HSE06 run on indium gallium zinc oxide in P2/m, No. 10, substitutional Si on the Ga site complexed with substitutional Li on the Zn site, Ga and Zn ordered in rows, charge +1, spin 1/2, about C1 symmetry, nucleus: Li with 4 O at 1.92 to 2.11 Å, part of the defect, 2.02 Å from the atom with the most spin finished: ⁷Li A-tensor eigenvalue with the smallest absolute value = 2.11 MHz, ⁷Li A-tensor eigenvalue with the second-largest absolute value = -5.09 MHz, A(⁷Li) principal value (largest in magnitude) = -6.06 MHz